DFT results

Within WC, trigonal MgS2SeZn2 (space group P3m1, #156) is found to have a calculated band-gap energy of 1.7 eV.

In2GaAs3 (space group Cm) (Cm order) was studied in HSEsol, where its calculated band-gap energy equals 0.2 eV.

Within HSE06@PBE, triclinic S4Se2Zr3 (space group P-1, #2) (in the unit cell of Sn3Se2S4) is found to have a calculated band-gap energy of 1.7 eV.

Within AM05+U, orthorhombic Al2MnTe4 (space group Fmm2, #42) ((001) plane strained biaxially by -1.6%) is found to have a calculated band-gap energy of 0.9 eV.

Within DFT (PBEsol), orthorhombic MoN2Ta (space group Imm2, #44) (uniaxial strain ε = +2.4% along [010]) is found to have a calculated band-gap energy of 0.0 eV.

Experimentally, unstrained BaZrO3 (cubic perovskite, Pm-3m) has a band gap of 5.3 eV. cubic barium zirconium oxide (uniaxial strain ε = +0.5% along [111]) was studied in HSE06@PBE, where its calculated band-gap energy equals 4.9 eV.

Within PBE0@PBE, Cd4Al6O12S (space group I-43m) is found to have a calculated band-gap energy of 5.0 eV.

Within rSCAN, calcite-type FeBO3 (space group R-3c) (spins ferromagnetic) is found to have a calculated band-gap energy of 0.7 eV.

Within revPBE+D3(BJ)+SOC, trigonal Ga2InP3 (space group P3m1, #156) is found to have a calculated band-gap energy of 1.1 eV.

Within r²SCAN0, tetragonal lead(II) titanate ((110) plane strained biaxially by +3%) is found to have a calculated band-gap energy of 3.9 eV.

Within PBE+U, hexagonal Cl3In2Mn2N3 (space group P-6m2, #187) is found to have a calculated band-gap energy of 0.0 eV.

Within DFT (PBE), Ti4CoNiCu2 (space group P4mm) (+1.2% biaxial strain in the (110) plane) is found to have a calculated band-gap energy of 0.0 eV.

Within DFT (PBE), orthorhombic Ge2O6Ti (space group C222, #21) (remark: doubtful) is found to have a calculated band-gap energy of 4.0 eV.

BaSrAs4O12 (space group P2/m) was studied in HSE06@PBE, where its calculated band-gap energy equals 4.9 eV.

Within HSE06@PBE, monoclinic Al3N8Ta3 (space group Pm, #6) ((001) plane strained biaxially by -0.75%) is found to have a calculated band-gap energy of 3.2 eV.

Within DFT-LDA, Sb2SSeTe (space group R3m) (+1.5% biaxial strain in the (0001) plane) is found to have a calculated band-gap energy of 0.3 eV.

Within DFT (PBE), ZrSn2GeSi2N8 (space group Pm) (-4.5% uniaxial strain along [001], other dimensions held) is found to have a calculated band-gap energy of 1.5 eV.

trigonal S2Se2TiZr (space group P3m1, #156) was studied in HSE06 hybrid DFT (remark: doubtful: the step to a band edge, which was taken from another method's bands, may not hold here), where its calculated band-gap energy equals 0.5 eV.

hexagonal AlN2Ta (space group P-6, #174) (in the unit cell of TaVN2) was studied in DFT (PBE), where its calculated band-gap energy equals 0.0 eV.

Within WC, Hf5SiN8 (space group F-43m) is found to have a calculated band-gap energy of 1.0 eV.

rhombohedral Co3FeSi4 (space group R3, #146) was studied in DFT (PBE), where its calculated band-gap energy equals 0.0 eV.

Within r2SCAN meta-GGA, monoclinic Al4MgO8Zn (space group Cm, #8) ((001) plane strained biaxially by +1.5%) is found to have a calculated band-gap energy of 4.0 eV.

When unstrained HfO2 (phase not stated) is measured, the band gap is 5.65 eV (indirect). rutile hafnium(IV) oxide (uniaxial strain ε = +3.6% along [100]) was studied in GW (G0W0 from PBE), where its calculated band-gap energy equals 5.6 eV.

In experiments on Al0.5In0.5N (alloy, wurtzite, P63mc), the optical gap is 2.56 eV (film, sputtered on sapphire, degenerate n-type 10^20-10^21 cm-3, Burstein-Moss shifted). Within HSE06@PBE, InAlN2 (space group Pmc21) is found to have a calculated band-gap energy of 2.5 eV.

monoclinic NbO5V (space group Cm, #8) (+6.75% shear, axes [010] and [100]) was studied in DFT (PBEsol), where its calculated band-gap energy equals 1.7 eV.

hexagonal AlB5P6 (space group P-62m, #189) (pressurized to 2 GPa) was studied in DFT-LDA (remark: doubtful: the gap is so narrow that the bands may be crossed or inverted), where its calculated band-gap energy equals 0.1 eV.

rhombohedral AlRh4SbZr2 (space group R-3m, #166) was studied in HSE06 hybrid DFT, where its calculated band-gap energy equals 0.0 eV.

Within r²SCAN+D3(BJ), monoclinic MoNbS5Te3W2 (space group Pm, #6) (ε_biax = -3% in the (001) plane, all other strains zero) is found to have a calculated band-gap energy of 0.0 eV.

SnSi3O8 (space group P3m1) was studied in HSE06 hybrid DFT, where its calculated band-gap energy equals 5.0 eV.

orthorhombic HfSi2Ta (space group Pmmm, #47) was studied in DFT (PBE), where its calculated band-gap energy equals 0.0 eV.

Within rSCAN, CrB-type AlHf (space group Cmcm, #63) is found to have a calculated band-gap energy of 0.0 eV.

Within HSE06@PBE, monoclinic Al3As2Sb (space group Cm, #8) ((001) plane strained biaxially by +3%) is found to have a calculated band-gap energy of 1.7 eV.